DFT results

DFT-r2SCAN gives cadmium substituting for gallium in zinc-blende GaAs (F-43m) (charge -1) a distance from Cd to As (the 4 nearest As) of 2.58 Å and a stretching force constant between Cd and As (the 4 nearest As) of 5.5 eV/Å².
r2SCAN+rVV10 predicts that tricarbonyl(1,3-cyclohexadiene)ruthenium adsorbed on W(110), with half a layer of O in threefold hollows (2×1) (coverage 0.88 per nm², intact) (remark: not checked against measurements; a bond of the surface opens) has an adsorption energy (negative if bound) of -2.66 eV.
transition-state theory on optB88-vdW//r2SCAN+rVV10 (no better than guessing on published processes) gives the initial uptake of RuO4 after the inhibitor bis(dimethylamino)dimethylsilane (100 Pa; a layer with a one-molecule gap in each cell wherever it stays, which leaves SiOCH with none) on bare Ru(0001) versus methylated amorphous SiO₂ (a model of SiOCH), with 2.8 Si-CH₃ and 1.4 OH per nm² (precursor at 10 Pa) (remark: r2SCAN+rVV10 missed its lab check on sticking probabilities; first steps on ideal surfaces, not a film's selectivity; one patch of a glass that a learned potential made; the slab may have a lower form; this approach missed its lab check on selectivity; uptake on Ru(0001) may be too high; uptake on SiOCH may be too low) a log10 of the uptake rate on Ru(0001) over that on SiOCH (150 °C) of 12.0, a log10 of the uptake rate on Ru(0001) over that on SiOCH (250 °C) of 10.5 and a log10 of the uptake rate on Ru(0001) over that on SiOCH (350 °C) of 9.5.
DFT-r2SCAN gives RuAl (Pm-3m) (under a constant hydrostatic pressure of 4 GPa, in tension along [111], other stresses relaxed, stress and strain counted from the hydrostatic state) (remark: not checked against measurements; run without spin, though a magnetic state lies lower at the highest stress; approximate; only a few wavevectors were tested) a true stress at the first instability (by a soft phonon) of 25.4 GPa and an engineering tensile strain at the first instability of 13.7 %.
r2SCAN+rVV10//rev-vdW-DF2 predicts that the reaction MoHCp(CO)3(g) + 1/2 (CH3)2NNH2(g) → Mo(s) + CpH(g) + 1/4 CH2CHCCH(g) + 1/2 CH3NCH2(g) + 3/2 CO2(g) + 1/2 HCN(g) (remark: this method missed its lab check, putting depositions too far uphill) has an electronic reaction energy of 0.91 eV, a reaction free energy with each gas at 1 bar (200 °C) of -0.65 eV, a reaction free energy with each gas at 1 bar (300 °C) of -0.96 eV and a reaction free energy with each gas at 1 bar (400 °C) of -1.27 eV.
LAK ΔSCF on r2SCAN geometries gives an O atom (bonded to 2 Hf at 1.98 to 2.00 Å and 1 La at 2.21 Å; bonded to the added La; 2.4 Å into the monoclinic HfO2(010) from the electrode's outer plane) at La on Ti's site (0.5 Å outside the electrode's outer plane) in a stack of MIM structure with a monoclinic HfO₂(010) dielectric, TiN(001) electrodes and 3.7 × 10¹⁴ cm⁻² of excess O (remark: atoms' shifts narrowly missed their lab check; one small model of the interface) a core-level O 1s binding-energy shift (relative to the same atom without the defect) of -0.01 eV.
PBEsol (partly with r2SCAN force constants) + T-matrix and Boltzmann transport gives the germanium monovacancy (V_Ge) in tetragonal GeO₂ (charge -4, no free-carrier scattering, 1e20 defects/cm³) (remark: the same calculation in r2SCAN missed its lab check on dopants that give free carriers; the defect's scattering is probably a little low; the change in the bonds probably reaches beyond the atoms calculated; a lower structure may have been missed; this charge state may not be the stable one) a lattice thermal conductivity at 300 K (perpendicular to c) of 24.4 W/(m K) and a lattice thermal conductivity at 300 K (along c) of 37.4 W/(m K).
r2SCAN-D4//ωB97X-D3(BJ) gives the gas-phase ion-pair formation e⁻ + BH2(OEt) → BH2⁻ + OEt⁺ (rearranged) + e⁻ (remark: not checked against measurements; a ground state's spin is unsure) a thermochemical threshold energy at 0 K of 11.61 eV.
PW6B95-D3(BJ)//ωB97X-D3(BJ) gives the product complex of the gas-phase reaction Si(CH3)2(N(CH3)2)2 + Si(CH3)(OSiH3)3 → Si(CH3)3(N(CH3)2) + Si(OSiH3)3(N(CH3)2) (singlet; second reactant: a molecular model of a methyl; surface modeled: a low-k organosilicate) (remark: not checked against measurements) an enthalpy at 298 K relative to the separated reactants of -25.4 kJ/mol.
r2SCAN+rVV10 gives Hf₀.₅Zr₀.₅O₂ (polar orthorhombic, Pca2_1) co-doped with Y on 12.5% and Ce on 6.25% of cation sites, with charge-compensating vacancies on 3.12% of the O sublattice (stress-free, one quasi-random Hf13Zr13Y4Ce2O62 cell) (remark: not checked against measurements; the polar phase is strongly distorted; a more distorted form of the stress-free polar phase is lower) a Hill bulk modulus of 213 GPa and a Hill shear modulus of 90 GPa.
PBEsol on HSE06 geometries predicts that boron substituting for silicon complexed with phosphorus substituting for silicon in beta-Si₃N₄ (P6₃/m) (charge +1, spin 1/2, about C1 symmetry, nucleus: Si with 4 N at 1.72 to 1.82 Å, 1.82 Å from the atom with the most spin) has a net spin on the atom (in its Voronoi cell) of 0.001 electrons.
RPBE predicts that manganese substituting for scandium in L12 Al₃Sc (remark: not checked against measurements) has a relaxation volume of -7.6 Å³, a local moment on the solute of 3.1 μB, a change in the total moment from the defect of 3.3 μB, a slope of the formation energy with tensile biaxial strain in the (001) plane of 61 meV/% and a slope of the formation energy with tensile strain under uniaxial stress along [100] of 25 meV/%.
RPBE gives a single Zr adatom on Zr(0001) (remark: the same calculation in r2SCAN+rVV10 missed its lab check on metal adatoms; the program warned about an electronic state; the slab's magnetism may be an artefact) an adsorption energy from the free atom (negative if bound) of -4.522 eV.
HSE06 on r2SCAN geometries gives the 30° Shockley partial dislocation in cubic ZnSe (F-43m) (Burgers vector 1/6⟨112⟩, line along ⟨110⟩, glide plane (111), core structure: glide set, unreconstructed, dipole array with cores 19 Å apart) (remark: this method missed its lab check) a highest filled level above the bulk valence band (over both cores, with a bulk gap of 2.42 eV) of 0.80 eV and a lowest empty level above the bulk valence band (over both cores, with a bulk gap of 2.42 eV) of 2.31 eV.
DFT-r2SCAN gives an O atom (neighbours Ga at 1.88 Å (which has 3 O), Zn at 1.95 Å (4 O), Zn at 2.01 Å (4 O), In at 2.39 Å (5 O); 2.67 Å from the defect) at an O vacancy holding one H (charge -1; as H on metal; the missing O was bonded to 1 In, 1 Ga and 1 Zn; nearest metals Ga at 2.0 Å, In at 2.1 Å, Zn at 2.4 Å, In at 3.2 Å and Zn at 3.5 Å) in amorphous In-Ga-Zn oxide (In:Ga:Zn = 1:1:4) (remark: not checked against measurements; a learned potential made the glass; it may ionize in a larger cell; metals trap two of the electrons, and in HSE06 such forms are almost never as stable as charge +1; without the cell's charged background, about 0.2 eV higher per unit of positive charge; with the core hole its sign may differ) an initial-state O 1s binding-energy shift (relative to its element's mean in the defect-free film) of -0.18 eV and an initial-state O 1s binding-energy shift (relative to the same atom without the defect) of -0.27 eV.
ωB97M(2)//PBE0-D3(BJ) predicts that the gas-phase reaction Ga(triaz)3 → Ga(triaz)2 + triaz (triaz: 1,3-diisopropyltriazenido) (remark: not checked against measurements) has a bond dissociation enthalpy at 298 K of 369.7 kJ/mol.
r2SCAN with semicore states predicts that an In atom (bonded to 6 O at 2.05 to 2.43 Å) (the higher in coupling of 2 such) in InGaZnO₄ (amorphous, quench rate = 3 K/ps) (defect-free, quenched sample 4) (remark: such values missed their lab check, which had only other elements; a learned potential made the glass) has a quadrupole coupling C_Q of ¹¹⁵In of 325 MHz.
scalar-relativistic MP2 predicts that an isolated system of one neutral selenium atom and one neutral rhenium atom (lowest electronic state found, spin-unrestricted) (remark: unlike r2SCAN's) has a net number of unpaired spins (1.8 Å apart) of 1.
scalar-relativistic LDA predicts that an isolated system of one neutral magnesium atom and one neutral molybdenum atom (lowest electronic state found, relative to the separate atoms) (remark: not checked against measurements) has an interaction energy (1.8 Å apart) of 4.202 eV, an interaction energy (2 Å apart) of 1.872 eV, an interaction energy (2.2 Å apart) of 0.470 eV, an interaction energy (2.4 Å apart) of -0.320 eV, an interaction energy (2.6 Å apart) of -0.661 eV and an interaction energy (2.8 Å apart) of -0.757 eV.
LAK on r2SCAN geometries predicts that an O atom (bonded to 2 Ga and 1 Zn; 3.29 Å from the defect) at interstitial H (charge -1; as a hydroxyl; nearest metals Ga at 2.3 Å, Zn at 2.3 Å, Zn at 2.4 Å, Zn at 2.6 Å and Zn at 2.7 Å) in amorphous GaZnO_x (Ga/Zn = 1/2) (remark: such values missed their lab check; a learned potential made the glass; metals trap two of the electrons, and in HSE06 such forms are almost never as stable as charge +1; includes a lasting rearrangement of the glass) has a quadrupole coupling C_Q of ¹⁷O of 4.77 MHz.
RPA@PBEsol//r2SCAN+rVV10 predicts that MeOH adsorbed on fluorinated monoclinic HfO2(-111), with 18.3 F per nm² (coverage 0.76 per nm², intact) (remark: not checked against measurements; the surface is metastable, as it has a lower form; a bond of the surface opens) has an adsorption energy (negative if bound) of -1.26 eV.
DFT-r2SCAN predicts that wurtzite GaN with Li on 12.5% of the cation sites and Hf on 25% of the cation sites (stress-free, one quasi-random Ga30Hf12Li6N48 cell, single domain) (remark: not checked against measurements) has a piezoelectric constant e33 of 2.44 C/m², a piezoelectric constant e31 of -0.47 C/m², a piezoelectric constant e15 of -0.17 C/m² and a piezoelectric constant e31,f of a clamped film of -2.03 C/m².
DFT-r2SCAN predicts that C on O's site next to a vacancy of O in HfZrO4 (Pc) (an ordered alloy, in its lowest form at each charge) (remark: its two charges lie on unlike sites or axes; not checked against measurements) has a transition level above valence band (+2/0) of 2.14 eV, a pressure coefficient of the transition level's height above the valence band (+2/0) of 2 meV/GPa and a pressure coefficient of the transition level's depth below the conduction band (+2/0) of 11 meV/GPa.
DFT-r2SCAN predicts that Ir (Fm-3m) (under a constant hydrostatic pressure of 4 GPa, in tension along [111], other stresses relaxed, stress and strain counted from the hydrostatic state) (remark: past the first instability in r2SCAN) has a volume change (at 10% tensile strain) of 6.6 %, a volume change (at 12.5% tensile strain) of 8.3 %, a volume change (at 15% tensile strain) of 9.9 %, a volume change (at 17.5% tensile strain) of 11.6 %, a volume change (at 20% tensile strain) of 13.2 % and a volume change (at 22.5% tensile strain) of 14.9 %.
scalar-relativistic r2SCAN predicts that an isolated system of one neutral helium atom and one neutral zinc atom (lowest electronic state found, relative to the separate atoms) (remark: not checked against measurements) has an interaction energy (1.2 Å apart) of 5.700 eV, an interaction energy (1.3 Å apart) of 4.067 eV, an interaction energy (1.4 Å apart) of 2.987 eV, an interaction energy (1.5 Å apart) of 2.244 eV, an interaction energy (1.6 Å apart) of 1.713 eV and an interaction energy (1.8 Å apart) of 1.027 eV.
RPBE//rev-vdW-DF2 predicts that the reaction Ni(tmeda)Cl2* → Ni(CH3N(CH3)CH2CHN(CH3)CH3)Cl2* + H* on Ni-terminated δ-Ni2Si(100) (axes b < a < c) (tmeda: tetramethylethylenediamine) (remark: may be bound too weakly, as this method favours another spin) has an activation barrier from the adsorbed reactant of 1.00 eV and an energy of the transition state relative to the gas-phase reactant of 0.12 eV.
harmonic transition-state theory on rev-vdW-DF2 gives the reaction cod* → cyclo[CH2CH2CHCHCH2CHCHCH]* + H* on Cu(111) (cod: 1,5-cyclooctadiene) (remark: this method missed its lab check on barriers) a log10 of the forward rate constant in s⁻¹ (200 °C) of 3.4, a log10 of the forward rate constant in s⁻¹ (300 °C) of 5.0, a log10 of the forward rate constant in s⁻¹ (400 °C) of 6.1, a log10 of the backward rate constant in s⁻¹ (300 °C, per site at unit coverages) of 8.3 and a log10 of the reaction probability per collision from the gas (300 °C) of -5.5.
PW6B95-D3(BJ)//ωB97X-D3(BJ) gives the abstraction AlH(CH₃)₂(g) + Cl(g) → AlH(CH₂)(CH₃)(g) + HCl(g) (remark: the same calculation in ωB97M-V missed its lab check on activation energies; the saddle lies below the separated products) an activation enthalpy at 298 K (from separated reactants, doublet path) of -42.6 kJ/mol.
a collision-limit estimate on CCSD(T)//PBE0-D3(BJ) gives the gas-phase reaction [La(OH)3]2 → 2 La(OH)3 (remark: not checked against measurements) a log10 of an upper bound on the high-pressure rate constant in s⁻¹ (200 °C) of -6.7, a log10 of an upper bound on the high-pressure rate constant in s⁻¹ (300 °C) of -2.3 and a log10 of an upper bound on the high-pressure rate constant in s⁻¹ (400 °C) of 0.9.
scalar-relativistic LDA gives an isolated system of one neutral phosphorus atom and one neutral scandium atom (lowest electronic state found, head-on collision, by centre-of-mass energy) (remark: not checked against measurements) a distance of closest approach (at 1000 eV) of 0.4426 Å and a distance of closest approach (at 3000 eV) of 0.2872 Å.
LAK predicts that cubic LiAg₂Ge (Fm-3m) (r2SCAN structure) has a mean Fermi velocity of 11.1 ×10⁵ m/s.
HISS gives carbon substituting for oxygen in beta-Ga₂O₃ (C2/m) (on the O site with 3 Ga neighbours at a mean 1.87 Å, net spin 0 μB at charge 0 and 1 μB at charge -1) (remark: such values missed their lab check) a relaxation energy (charge 0, from the geometry of charge -1) of 1.73 eV.